PBEsol predicts that Mo in Im-3m (in uniaxial strain normal to (110), lateral lattice held) (remark: past the first instability in r2SCAN) has a true stress at 21% tensile strain of 44.9 GPa, a true stress at 24% tensile strain of 46.3 GPa, a true stress at 27% tensile strain of 46.8 GPa, a true stress at 30% tensile strain of 46.7 GPa, a true stress at 33% tensile strain of 46.2 GPa and a true stress at 36% tensile strain of 45.3 GPa. PBEsol gives InP in F4̄3m (constant hydrostatic P = −2 GPa, tension ∥ [100], other σij relaxed, σ and ε referenced to the state under P alone) a true stress at 30% tensile strain of 16.5 GPa, a true stress at 32.5% tensile strain of 16.8 GPa, a true stress at 35% tensile strain of 16.8 GPa and a true stress at 37.5% tensile strain of 16.2 GPa. r2SCAN gives Ta in Im3̄m (under uniaxial tension along [211], all other stress components relaxed) a true stress at 1% tensile strain of 1.77 GPa, a true stress at 2.5% tensile strain of 4.52 GPa, a true stress at 5% tensile strain of 8.67 GPa, a true stress at 7.5% tensile strain of 11.7 GPa, a true stress at 8.8% tensile strain of 12.6 GPa and a true stress at 10% tensile strain of 12.9 GPa. RPBE gives Ti in P6₃/mmc (under uniaxial tension along [0001], all other stress components relaxed) (remark: in r2SCAN the structure is unstable, or nearly so, even before it's strained; sensitive to the electronic smearing) a true stress at 45% tensile strain of 22.2 GPa, a true stress at 47.5% tensile strain of 22.0 GPa and a true stress at 50% tensile strain of 21.7 GPa. RPBE predicts that SiC in P63mc (4H polytype, in tension along [10-10], other stresses relaxed) has a true stress at 15% tensile strain of 46.8 GPa, a true stress at 17.5% tensile strain of 47.6 GPa, a true stress at 18.8% tensile strain of 46.6 GPa and a true stress at 20% tensile strain of 44.5 GPa. PBEsol predicts that Al₂O₃ in R3̄c (corundum structure, uniaxial tension along [101̄1], all other stress components relaxed) has a true stress at 15% tensile strain of 31.2 GPa and a true stress at 17.5% tensile strain of 30.3 GPa. RPBE predicts that TiSi₂ in Fddd (C54, lattice parameters b < a < c, under purely uniaxial tensile stress in the [011] direction) (remark: past the first instability in r2SCAN) has a true stress at 12.5% tensile strain of 23.1 GPa, a true stress at 15% tensile strain of 24.4 GPa, a true stress at 17.5% tensile strain of 24.9 GPa and a true stress at 20% tensile strain of 24.3 GPa. r2SCAN predicts that GaAs in F-43m (under a constant hydrostatic pressure of 8 GPa, in tension along [100], other stresses relaxed, stress and strain counted from the hydrostatic state) has a true stress at 1% tensile strain of 0.94 GPa, a true stress at 2.5% tensile strain of 2.43 GPa, a true stress at 5% tensile strain of 5.04 GPa, a true stress at 7.5% tensile strain of 7.84 GPa, a true stress at 10% tensile strain of 10.7 GPa and a true stress at 12.5% tensile strain of 13.7 GPa. PBEsol gives W in Im-3m (in tension along [111], other stresses relaxed) a true stress at 1% tensile strain of 3.67 GPa, a true stress at 2.5% tensile strain of 8.57 GPa, a true stress at 5% tensile strain of 15.8 GPa, a true stress at 7.5% tensile strain of 21.6 GPa, a true stress at 10% tensile strain of 25.8 GPa and a true stress at 12.5% tensile strain of 29.7 GPa. RPBE predicts that ZnO in P63mc (wurtzite structure, in tension along [10-10], other stresses relaxed) has a true stress at 15% tensile strain of 17.5 GPa, a true stress at 17.5% tensile strain of 19.4 GPa, a true stress at 18.1% tensile strain of 19.4 GPa, a true stress at 18.4% tensile strain of 19.2 GPa and a true stress at 20% tensile strain of 10.6 GPa. r2SCAN predicts that SiO₂ in P3₁21 (alpha-quartz form, loaded perpendicular to (112̄0), transverse cell dimensions held constant) has a true stress at 15.8% tensile strain of 21.8 GPa, a true stress at 16.5% tensile strain of 23.3 GPa, a true stress at 18% tensile strain of 26.2 GPa, a true stress at 21% tensile strain of 31.5 GPa, a true stress at 24% tensile strain of 36.1 GPa and a true stress at 27% tensile strain of 40.2 GPa. PBEsol gives SrTiO₃ in Pm3̄m (cubic perovskite structure, in tension along [110], other stresses relaxed) (remark: in r2SCAN the structure is unstable, or nearly so, even before it's strained) a true stress at 45% tensile strain of 53.7 GPa and a true stress at 47.5% tensile strain of 53.0 GPa. RPBE predicts that Ru in P6₃/mmc (constant hydrostatic P = −2 GPa, tension ∥ [0001], other σij relaxed, σ and ε referenced to the state under P alone) (remark: past the first instability in r2SCAN) has a true stress at 22.5% tensile strain of 43.7 GPa. r2SCAN gives BN in F4̄3m (under uniaxial tension along [100], all other stress components relaxed) (remark: past the first instability in r2SCAN) a true stress at 27.5% tensile strain of 164.0 GPa, a true stress at 30% tensile strain of 171.6 GPa, a true stress at 32.5% tensile strain of 177.8 GPa, a true stress at 35% tensile strain of 182.7 GPa, a true stress at 37.5% tensile strain of 186.3 GPa and a true stress at 40% tensile strain of 188.6 GPa. RPBE predicts that a periodically ordered alloy containing 1 Be_Si per 16 Si lattice sites in Si in Fd3̄m (neutral Si₁₅Be supercell, space group F4̄3m, uniaxial tension along [111], all other stress components relaxed) has a true stress at 1% tensile strain of 1.28 GPa, a true stress at 2.5% tensile strain of 2.98 GPa, a true stress at 5% tensile strain of 5.78 GPa, a true stress at 7.5% tensile strain of 8.87 GPa, a true stress at 10% tensile strain of 12.0 GPa and a true stress at 12.5% tensile strain of 14.7 GPa. RPBE predicts that Ir in Fm3̄m (uniaxial strain εzz, z ⊥ (111), εxx = εyy = εxy = 0) (remark: past the first instability in r2SCAN) has a true stress at 9% tensile strain of 38.6 GPa, a true stress at 12% tensile strain of 44.1 GPa, a true stress at 15% tensile strain of 46.4 GPa, a true stress at 18% tensile strain of 46.8 GPa, a true stress at 21% tensile strain of 45.9 GPa and a true stress at 24% tensile strain of 44.3 GPa.